{"compound": "melt-quenched amorphous Hf0.55Ta0.27Si0.18O2.135", "method": "r2SCAN+rVV10", "remark": "a learned potential made the glass", "average BEC of Hf [e]": 4.99, "average BEC of O [e]": -2.30, "average BEC of Si [e]": 3.60, "average BEC of Ta [e]": 5.63}
{"compound": "melt-quenched amorphous Zr0.38Nb0.33Hf0.29O2.165", "method": "r2SCAN+rVV10", "remark": "a learned potential made the glass", "average BEC of Hf [e]": 5.28, "average BEC of Nb [e]": 5.96, "average BEC of O [e]": -2.55, "average BEC of Zr [e]": 5.34}
{"compound": "amorphous Hf35La25Y25Ti15 oxide", "method": "r2SCAN+rVV10", "remark": "a learned potential made the glass", "average BEC of Hf [e]": 4.86, "average BEC of La [e]": 4.21, "average BEC of O [e]": -2.50, "average BEC of Ti [e]": 4.38, "average BEC of Y [e]": 3.88}
{"compound": "melt-quenched amorphous In0.5Mg0.3W0.2O1.65", "method": "r2SCAN+rVV10", "remark": "a learned potential made the glass", "average BEC of In [e]": 3.28, "average BEC of Mg [e]": 2.20, "average BEC of O [e]": -2.02, "average BEC of W [e]": 5.32}
{"compound": "melt-quenched amorphous Bi0.44Te0.56O1.78", "method": "r2SCAN+rVV10", "remark": "a learned potential made the glass", "average BEC of Bi [e]": 4.32, "average BEC of O [e]": -2.34, "average BEC of Te [e]": 4.05}
{"compound": "melt-quenched amorphous Si0.64Ca0.36OxNy (N/(N+O) = 0.29)", "method": "r2SCAN+rVV10", "remark": "a learned potential made the glass", "average BEC of Ca [e]": 2.39, "average BEC of N [e]": -2.18, "average BEC of O [e]": -1.88, "average BEC of Si [e]": 3.05}
{"compound": "melt-quenched amorphous In0.6Ga0.35Sn0.05O1.525", "method": "r2SCAN+rVV10", "remark": "a learned potential made the glass", "average BEC of Ga [e]": 2.97, "average BEC of In [e]": 3.30, "average BEC of O [e]": -2.11, "average BEC of Sn [e]": 3.98}
{"compound": "amorphous Al59Li34Si7 oxide", "method": "r2SCAN+rVV10", "remark": "a learned potential made the glass", "average BEC of Al [e]": 2.59, "average BEC of Li [e]": 1.05, "average BEC of O [e]": -1.75, "average BEC of Si [e]": 3.02}